First-principles data

CrMgRu2Zn (Pmmn) | optB86b-vdW | average DOS within approximately ±0.4 eV of the Fermi level 0.840 states/eV per atom
Ir3MnO8 (R-3m), uniaxially strained by +1% along [11-20] | MS-B86bl | average DOS within approximately ±0.4 eV of the Fermi level 0.648 states/eV per atom | electron spin polarization in an energy window around EF 4.31 % | largest local spin magnetic moment μ_spin 3.037 Bohr magnetons
Pt5SSe8Te (P3m1), under biaxial strain of +2% in the (0001) plane, other dimensions fixed | r2SCAN+D3(BJ) (remark: doubtful) | average DOS within approximately ±0.4 eV of the Fermi level 0.277 states/eV per atom
AuNi3Sn2 (P6_3/mmc) | MVS | average DOS within approximately ±0.4 eV of the Fermi level 0.505 states/eV per atom
Cu2GaFeO4 (P-6m2), +2.25% shear strain between [1-100] and [0001] | DFT (PBEsol) | average DOS within approximately ±0.4 eV of the Fermi level 0.367 states/eV per atom | electron spin polarization in an energy window around EF -91.11 % | largest local spin magnetic moment μ_spin 0.922 Bohr magnetons
Cu5Rh7 (P3m1) | r2SCAN meta-GGA | average DOS within approximately ±0.4 eV of the Fermi level 1.197 states/eV per atom
Ag3Ba3CaPd3Sr2 (C2), (100) plane strained biaxially by -1% | HSE06 hybrid DFT | average DOS within approximately ±0.4 eV of the Fermi level 0.432 states/eV per atom | total energy per atom referenced to zero strain 1.160 meV atom⁻¹ | average in-plane stress (σxx + σyy)/2 (tensile > 0) -0.603 GPa
Zr6FeCu5 (Immm), on the lattice of Zr6FeCd5 | DFT (PBEsol) | average DOS within approximately ±0.4 eV of the Fermi level 1.069 states/eV per atom | electron spin polarization in an energy window around EF -3.69 % | largest local spin magnetic moment μ_spin 1.091 Bohr magnetons
C5GeSi5Sn (Pmm2) | DFT-LDA | average DOS within approximately ±0.4 eV of the Fermi level 0.129 states/eV per atom
Ag2GaMnSe4 (Fmm2) | DFT (PBEsol) | average DOS within approximately ±0.4 eV of the Fermi level 0.323 states/eV per atom | electron spin polarization in an energy window around EF 75.09 % | largest local spin magnetic moment μ_spin 3.823 Bohr magnetons | relative energy E_rel (reference: I-4 ordering) 12.30 meV atom⁻¹
Lu6Se5 (C2/m), (001) plane strained biaxially by +0.8% | SOGGA | average DOS within approximately ±0.4 eV of the Fermi level 0.557 states/eV per atom
Cr4InTe8 (F-43m), FM configuration | MS-PBEl | average DOS within approximately ±0.4 eV of the Fermi level 0.311 states/eV per atom | electron spin polarization in an energy window around EF 32.65 % | largest local spin magnetic moment μ_spin 3.161 Bohr magnetons
Ir10NbV (C2/m) | r2SCAN+SOC | average DOS within approximately ±0.4 eV of the Fermi level 0.671 states/eV per atom
AsHf2Mg2Sb (Cmcm), (001) plane strained biaxially by -1% | HSE06 hybrid DFT | average DOS within approximately ±0.4 eV of the Fermi level 0.364 states/eV per atom | total energy per atom referenced to zero strain 2.971 meV atom⁻¹ | average in-plane stress (σxx + σyy)/2 (tensile > 0) -2.222 GPa
CoNi2PdSi8 (R-3m), under 6 GPa pressure | MS-PBEl | average DOS within approximately ±0.4 eV of the Fermi level 0.212 states/eV per atom
CuTaTe5 (Cmcm) | rVV10 (remark: doubtful) | average DOS within approximately ±0.4 eV of the Fermi level 0.438 states/eV per atom
MnFe14Si (Cmmm), +2.25% uniaxial strain along [100] | r2SCAN meta-GGA | average DOS within approximately ±0.4 eV of the Fermi level 0.686 states/eV per atom | electron spin polarization in an energy window around EF -9.01 % | largest local spin magnetic moment μ_spin 2.570 Bohr magnetons
CaCoRuGe2 (F222), I-4m2 order | DFT (PBEsol) | average DOS within approximately ±0.4 eV of the Fermi level 0.582 states/eV per atom
Ni2Pd9Se (P4/mmm) | r2SCAN meta-GGA | average DOS within approximately ±0.4 eV of the Fermi level 1.170 states/eV per atom | electron spin polarization in an energy window around EF -43.44 % | largest local spin magnetic moment μ_spin 0.988 Bohr magnetons
CoCuO4 (I41md) | AM05 | average DOS within approximately ±0.4 eV of the Fermi level 0.725 states/eV per atom | electron spin polarization in an energy window around EF -20.15 % | largest local spin magnetic moment μ_spin 0.898 Bohr magnetons
CoNb2Ru5Ta2 (C2/m) | HSE06 hybrid DFT | average DOS within approximately ±0.4 eV of the Fermi level 0.311 states/eV per atom
CoMnTi6 (Pmmm) | DFT-LDA | average DOS within approximately ±0.4 eV of the Fermi level 1.309 states/eV per atom
CoFe5GeMn (P2/m), (100) plane strained biaxially by +2% | r2SCAN meta-GGA (remark: doubtful: the average over energy may be far from the value at the Fermi level itself, and can even change the other way) | average DOS within approximately ±0.4 eV of the Fermi level 0.625 states/eV per atom
BiSbSc2 (P3m1), P3m1 ordered phase, 25% dissimilar pairs | r2SCAN meta-GGA | average DOS within approximately ±0.4 eV of the Fermi level 0.217 states/eV per atom